Simulation summary

Compound; Functional; Remark; Hopping barrier along the easiest diffusion direction [eV]
atomic P on a single PtSe2 sheet (1T polytype, isolated adatom); GGA-PBEsol; "the same calculation in r2SCAN+rVV10 missed its lab check on barriers; the adatom is metastable, as it's lower once it enters or rearranges the surface; it may sink or react before it hops"; 1.083